DFT results

Q: What does HSE06 give for a Si vacancy with added 3 H near the interface of HfO2/SiO2 on Si0.75Ge0.25(001) strained to Si (3.1 Å into the Si0.75Ge0.25 from interface 1, the upper (001) face of Si0.75Ge0.25 against SiO2) (remark: one site in one model; this method missed its lab check)?
A: The +1/0 CTL relative to the Si0.75Ge0.25 VBM is 0.04 eV and the 0/-1 CTL relative to the Si0.75Ge0.25 VBM is 0.66 eV.